DFT results

DFT-r2SCAN run on cadmium zinc sulfide (Cd3ZnS4) (P-43m) finished: band edge's slope at 300 K (valence edge at a fixed lattice) = 0.18 meV/K, band edge's zero point shift (valence edge at a fixed lattice) = 53 meV, band edge's shift at 300 K (valence edge at a fixed lattice) = 87 meV
HSE06 + spin-orbit coupling run on hafnium niobium oxide (HfNb3O6) (R-3), CB electrons finished: Seebeck coefficient at 600 K (doping 1e+18 per cm³) = -760 μV/K, Seebeck coefficient at 600 K (doping 1e+19 per cm³) = -562 μV/K, Seebeck coefficient at 600 K (doping 1e+20 per cm³) = -362 μV/K, Seebeck coefficient at 600 K (doping 1e+21 per cm³) = -156 μV/K